With r2SCAN+U, we obtain for orthorhombic TiVSbO6 (space group Pca2_1) a formation energy of -2.47 eV atom⁻¹.

With DFT (r2SCAN), we obtain for hexagonal La2O3 (space group P-3m1) a ρ_calc of 6.58 g/cc, an energy above the convex hull of competing phases of -446 meV atom⁻¹ and an energy of cohesion of 6.96 eV atom⁻¹. When it is measured, the density is 6.51 g/cm³ (hexagonal, X-ray) and the cohesive energy is 7.0141 eV per atom (0 K).

With the study of adsorption in HSE06+D4 (starting from r2SCAN+rVV10's structures), we obtain for orthorhombic Sc3RhS6(100) surface (space group Fdd2) (slab: large) an adsorption energy ΔE_H calculated with HSE06+D4 of -0.09 eV.

Calculations on cubic Li2RhBi (space group F-43m) with r2SCAN+rVV10 yield a ρ_calc of 8.38 g/cc, an energy above the convex hull of competing phases of 74 meV atom⁻¹, an energy of cohesion of 3.29 eV atom⁻¹ and a DOS at the Fermi level of 0.46 per eV per atom.

With DFT (r2SCAN), we obtain for orthorhombic Cu6GaGe(010) surface (space group Pmm2) a surface energy per unit area of 1.28 J/m^2.

With DFT (r2SCAN), we obtain for cubic Ta3Re3N(111) surface (space group Fd-3m) a surface energy per unit area of 2.71 J/m^2.

With hybrid DFT (HSE06), we obtain for orthorhombic HgTa2S4 (space group Pmm2) a calculated VBM–CBM gap of 0.00 eV.

Calculations on tetragonal Ta3W2Au4 (space group I4/mmm) with DFT (r2SCAN) yield a shear modulus of 63 GPa and an elastic modulus of 171 GPa.

With DFT (r2SCAN), we obtain for He_i in monoclinic Nb2Se (space group C2/m) an E_bind (single He interstitial) of 0.00 eV, a volume change on inserting one He atom of 0.0 Å3 and a change in total magnetic moment of the cell on adding one He atom of 0.00 μB.

With DFT (r2SCAN), we obtain for tetragonal Ra2Sc5In3O2 (space group I4/mmm) a bulk modulus B of 34 GPa.

Calculations on trigonal TaWTcC2N (space group P3m1) with DFT (r2SCAN) yield a magnetic moment of 0.00 Bohr magnetons per atom.

Calculations on calcite-type GaBO3 (space group R-3c) with hybrid DFT (HSE06) yield a calculated smallest valence-to-conduction band separation at the same k-point of 6.26 eV.

Calculations on orthorhombic CsNiO2F (space group Cmcm) with r2SCAN+U (remark: the magnetic order is undecided) yield a magnetic moment of 0.40 Bohr magnetons per atom.

Calculations on rhombohedral NaHf3TaC3Se2 (space group R3m) with DFT (r2SCAN) yield a shear modulus of 93 GPa and an elastic modulus of 229 GPa.

With r2SCAN+rVV10, we obtain for Li2Mg22N7F25 (space group Amm2) a shear modulus of 83 GPa and an elastic modulus of 199 GPa.

Calculations on orthorhombic LiInF4 (space group Pbcn) with DFT (r2SCAN) yield a weighted surface energy γ̄ (Wulff shape) of 0.62 J/m^2, an area fraction of the dominant facet family in the Wulff shape of 29 %, a Wulff shape flatness of 1.31, an elongation ratio of the Wulff shape of 1.16, an ECS sphericity of 0.91 and a formation energy of a 5-nanometer particle of -2.891 eV atom⁻¹.

Calculations on triclinic ordered NaIn0.4Ga0.6O2 (space group P-1) with r2SCAN+rVV10 yield a bulk modulus B of 126 GPa.

Calculations on cubic Bi12O16(AsO4) (space group I23) with r2SCAN+rVV10 yield a weighted surface energy γ̄ (Wulff shape) of 0.68 J/m^2, a Wulff shape flatness of 1, an elongation ratio of the Wulff shape of 1, an ECS sphericity of 0.98 and a formation energy of a 5-nanometer particle of -1.279 eV atom⁻¹.

With hybrid DFT (HSE06), we obtain for monoclinic LaAlS3 (space group C2/c) a calculated VBM–CBM gap of 3.50 eV.

Calculations on hexagonal Cs7LaIr6O21 (space group P6_3/mmc) with DFT (PBEsol) (remark: without spin-orbit coupling) yield a calculated VBM–CBM gap of 0.05 eV.

Calculations on the (100) surface of NiCu16ZnGe6 (space group Pm) (no spin) with DFT (r2SCAN) yield a surface energy per unit area of 1.12 J/m^2.

With DFT (r2SCAN), we obtain for trigonal RhPt3Sb4 (space group P-3m1) a formation energy of -0.45 eV atom⁻¹.

Calculations on orthorhombic Ag2SO4 (space group Fddd) with DFT (r2SCAN) yield a ρ_calc of 5.41 g/cc, an energy above the convex hull of competing phases of -38 meV atom⁻¹ and an energy of cohesion of 3.85 eV atom⁻¹. As measured, it has a density of 5.45 g/cm³ (orthorhombic, 302.4 K).

With DFT (r2SCAN), we obtain for orthorhombic ordered Ge0.5Si0.5B3 (space group Imma) a magnetic moment of 0.00 Bohr magnetons per atom.